Calculated properties

Compound & Symmetry & Case & Functional & Remark & Result \\
\hline
gallium nitride (GaN) & - & Ga-site B paired with Ga-site Mg, charge 0, C1 symmetry, local vibrational mode: the 6th highest of 9, mostly of atoms other than the defect's B, in a phonon gap & r²SCAN & - & fractional contribution to the kinetic energy of the mode from one nitrogen atom located 1.53 Å from the defect boron 0.50; fractional contribution to the kinetic energy of the mode from one nitrogen atom located 1.49 Å from the defect boron 0.19; fractional contribution to the kinetic energy of the mode from one nitrogen atom located 1.55 Å from the defect boron 0.16; kinetic energy distribution (KED) fraction for one magnesium atom in the vicinity of the defect 0.03 \\
amorphous ternary oxide containing gallium and zinc in a mole ratio of 1 to 1 & - & Zn atom (bonded to 5 O; to 4 O without the defect; 2.56 Å from the defect) at interstitial H (charge -1; as a hydroxyl; nearest metals Zn at 2.6 Å, Ga at 2.6 Å, Zn at 2.7 Å, Zn at 2.8 Å and Ga at 2.9 Å) & LAK on r2SCAN geometries & such values missed their lab check; a learned potential made the glass; metals trap two of the electrons & zinc-67 quadrupolar coupling C_Q -22.2 MHz \\
polar o-ZrO$_2$ with 3.12% of the cations replaced by Zn and 1.56% of the O sites left vacant as compensation & - & (001) film at -2% biaxial strain, one quasi-random Zr31ZnO63 cell & HSE06 on r2SCAN+rVV10 geometries & not checked against measurements & theoretical energy band gap (counting any defect levels) 5.1 eV \\
IrAl & Pm$\bar{3}$m, #221 & Ir-site Ni & r²SCAN & - & Bader charge on Ni -1.05 e; Ni site moment, m(Ni) 0.36 μ_B; Ω$_{rel}$ -2.7 Å3; shortest Ni-Al interatomic distance 2.52 Å; shortest Ni-Ir interatomic distance 3.01 Å \\